* ZrV2N (P4/nmm): r²SCAN ΔHf -0.97 eV atom⁻¹
* SrHfSe3 (P-1): r2SCAN+rVV10+SOC (remark: doubtful: it includes the strain energy of another functional's geometry) ΔHf -1.79 eV atom⁻¹
* β-SrHN: SCAN+rVV10 ΔHf -0.89 eV atom⁻¹
* Li2CdGeS3Se (Cm): SevenNet-0 (machine-learned potential) ΔHf -0.83 eV atom⁻¹
* FeRuIr6 (Cmmm): HSE06 (remark: not the ground state; doubtful) ΔHf -0.10 eV atom⁻¹
* Ba2ZnCuAl6 (R-3m): PBEsol ΔHf -0.10 eV atom⁻¹
* W2GaC (R3m): PBEsol ΔHf 0.02 eV atom⁻¹
* K2RbOBr (P4/mmm): PBEsol ΔHf -1.38 eV atom⁻¹
* TaCo3 (I4/mmm): BEEF-vdW ΔHf -0.13 eV atom⁻¹
* K2NaInI4 (P2/m): r2SCAN+SOC (remark: doubtful: it includes the strain energy of another functional's geometry) ΔHf -1.44 eV atom⁻¹
* Hg4STe3 (R3m): LDA (remark: doubtful: it includes the strain energy of another functional's geometry) ΔHf -0.12 eV atom⁻¹
* Zn4HgSTe4 (R3m): MS0 ΔHf -0.42 eV atom⁻¹